The recoil ejection of Mo from the surface of monolayer of MoS2, then modified (S replaced by F: 1.4 per nm²) (kick along the outward normal to the Mo atom, which has 5 Mo-S and 1 Mo-F bonds to the surface and lies 1.58 Å below the highest atom, 1.40 nm² cell at 0 K, one trajectory after a recoil of 17.59 eV) was studied in r²SCAN molecular dynamics, where its vertical rise Δz of Mo at 9.12 fs equals 0.52 Å, its vertical rise Δz of Mo at 20.53 fs equals 1.05 Å, its vertical rise Δz of Mo at 34.86 fs equals 1.58 Å, its vertical rise Δz of Mo at 47.66 fs equals 2.03 Å, its vertical rise Δz of Mo at 63.47 fs equals 2.57 Å and its vertical rise Δz of Mo at 77.3 fs equals 3.01 Å.